Crystal, Space group, Method, Shear modulus [GPa], E-modulus [GPa], measured
intermetallic Sr6Ni, "Pnma, no. 62", DFT (r2SCAN), 8, 21, -
SrAgSF, "P4/nmm, no. 129", DFT (r2SCAN), 32, 82, -
Nb3SeS3, "P63/m, no. 176", DFT (r2SCAN), 50, 125, -
sodium silicide NaSi, "C2/c, no. 15", DFT (r2SCAN), 11, 28, -
yttrium cobalt gallium germanide YCoGa3Ge, "I4/mmm, no. 139", DFT (r2SCAN), 48, 121, -
hafnium zirconium nitride Hf5ZrN5, "C2/m, no. 12", DFT (r2SCAN), 142, 358, -
MgGa2SiN4, "I-42m, no. 121", DFT (r2SCAN), 111, 280, -
intermetallic V3Mo2Ru, "Cmmm, no. 65", DFT (r2SCAN), 103, 272, -
CsY2CuSe4, Cmcm, DFT (r2SCAN), 28, 70, -
Mg2B2O5, P21/c, DFT (r2SCAN), 67, 172, "Mg2B2O5 (phase not stated): Young's modulus 264.6 GPa (single crystal, whisker, along whisker axis)"
SnP2Se6, "R3, no. 146", r²SCAN+rVV10, 15, 37, -
Sr3Fe3TaSi2O14, "P321, no. 150", r²SCAN+U, 37, 100, -
β-Y5Mg24, -, DFT (r2SCAN), 22, 57, -
K2Cu(C2O4)2·4H2O, "P21/c, no. 14", r²SCAN+rVV10, 11, 30, -
SbTe, "P-3m1, no. 164", r²SCAN+rVV10, 21.5, 53, -
CsAsCl4, "Pbcm, no. 57", DFT (r2SCAN), 4, 11, -
calcium titanium oxide CaTi2O4, "Cmcm, no. 63", DFT (PBEsol), 103, 263, -
zirconium iron germanide Zr2Fe3Ge, "P63/mmc, no. 194", DFT (r2SCAN), 91, 222, -
intermetallic DyNiZn, "P-62m, no. 189", DFT (r2SCAN), 34, 91, -
α-Ga4GeO8, -, DFT (r2SCAN), 82, 214, -
lutetium rhodium germanide LuRhGe, "Pnma, no. 62", r²SCAN+rVV10, 67, 175, -
calcium nickel oxide Ca2Ni3O8, "C2/m, no. 12", r²SCAN+rVV10, 60, 159, -
palladium indium arsenide Pd5InAs, "P4/mmm, no. 123", r²SCAN+rVV10, 62, 166, -
cobalt aluminum germanide Co4AlGe3, "R3, no. 146", DFT (r2SCAN), 97, 246, -